According to DFT (LDA), the (11-20) surface plane of ordered KPbP0.5Sb0.5 (P3m1) (t_film = 4.4 Å) has an ionization potential of 3.82 eV. According to DFT-PBE, the (100) surface of SrCu2O3 (Pmmn) (9.9 Å film) has a surface energy γ of 0.77 J/m². At the DFT-PBEsol level, FeW3 (Fm-3m) shows a magnetic moment per atom of 0.46 μ_B/atom. At the HSE03 level, the (10-10) surface of AgLiCl2 (R-3m) (6.4 Å film) shows a CBM depth below vacuum of 4.29 eV. At the DFT-PBE level, Sn substituting for Sb in ordered AlAs0.5Sb0.5 (P3m1) (site fraction 1/9) shows a lattice constant a of 4.204 Å, a length of lattice vector c of 6.997 Å, an average distance from the impurity site to the 4 nearest atoms of 2.635 Å and a volumetric strain based on volume per atom of -0.108 %. According to rev-vdW-DF2, the (001) surface plane of HfTa2C3 (Cmcm) (t_film = 4.5 Å) has an electronic density of states near the Fermi level (within about 0.2 eV) of 0.328 states/eV per atom. According to DFT-PBE, ordered Zn0.25Cd0.25Hg0.5S0.75Se0.25 (Pmm2) has a heat of formation of -0.40 eV/atom. At the DFT-PBE level, a 2D slab of SnGe2S2Se3Te shows a ΔE_mix vs. isostructural 2D Sn3S2Se3Te and 2D Ge3S2Se3Te of 11.51 meV atom⁻¹. At the DFT-HSE06 level, Y4Sc8In4CN15 (Fmm2) (remark: doubtful) shows a maximum local spin moment of 0.175 Bohr magnetons. At the DFT (LDA) level, the (010) surface plane of marcasite-type nickel diantimonide (t_film = 15.9 Å) shows an electronic density of states near the Fermi level (within about 0.2 eV) of 0.480 states/eV per atom. At the PET-MAD-S 1.6+D3(BJ) (machine-learned potential) level, ordered AlP0.2As0.6Sb0.2 (R3m) shows a lowest optical phonon frequency at Γ (imaginary shown as negative) of 45.60 cm^-1. At the DFT-r2SCAN level, Co substituting for Ir in Ti2Ru2IrRhAl2 (I4mm) (site fraction 1/4) (remark: doubtful) shows an electronic density of states near the Fermi level (within about 0.4 eV) of 0.251 states/eV per atom. According to DFT-PBEsol, neutral F at an interstitial site in nickel oxide (R-3m) (28-atom supercell) has a total spin moment m_s of the cell of 1.001 Bohr magnetons and a maximum local spin moment of 1.283 Bohr magnetons. At the rev-vdW-DF2 level, a neutral W antisite on the Te site (site 1 of 3) in NbWSTe3 (P3m1) (24-atom cell, chemical potentials of the pure elements) shows an energy of formation of 3.00 eV. At the DFT (LDA) level, Pb substituting for Al (6-fold site) in alumina (R3m) (site fraction 1/14) (remark: doubtful: it includes the strain energy of another functional's geometry) shows an energy of substitution of 6.44 eV. At the revPBE level, the (110) surface of B2 ScCu (Pm-3m) (13.8 Å film) shows a calculated bandgap energy of 0.00 eV. When bulk ScCu (CsCl type, Pm-3m) is measured, the band gap is 0 eV (a metal, no gap). According to WC, neutral H at an interstitial site in copper chromium disulfide (R3m) (28-atom supercell) (remark: doubtful: the moment doesn't fit the electron count, so bands are partly filled on this k-mesh) has a total spin moment m_s of the cell of 20.77 Bohr magnetons and a maximum local spin moment of 2.882 Bohr magnetons. According to PET-OMat-S+D3(BJ) (machine-learned potential), a neutral Sr antisite on the Ca site in Sr2CaF6 (P-3m1) (36-atom cell, chemical potentials of the pure elements) has an energy of formation of -0.04 eV. According to WC, the (11-20) surface plane of Li3AgPCl (R3m) (t_film = 10.6 Å) has a CBM depth below vacuum of 2.92 eV. According to DFT-PBEsol, cubic strontium disilicide has a lattice constant a of 6.498 Å. Experimentally, SrSi2 (P4332) has a = 6.54 Å (SrSi2 type). At the DFT-PBEsol level, the (001) surface of anatase-type ZrO2 (I41/amd) (10.8 Å film) shows a CBM depth below vacuum of 2.88 eV. When ZrO2 (phase not stated) is measured, the electron affinity is 2.4 eV. At the revPBE+D3(BJ) level, ordered Hg0.5Zn0.25Cd0.25Te (I-42m) (remark: doubtful: the gap is so narrow that the bands may be crossed or inverted) shows a calculated bandgap energy of 0.12 eV. According to DFT-PBE, the (110) surface plane of B3 magnesium selenide (t_film = 8.4 Å) has a CBM depth below vacuum of 3.49 eV. According to DFT-PBEsol, Ge2BiSbTeSe4 (Cm) has a heat of formation of -0.21 eV/atom.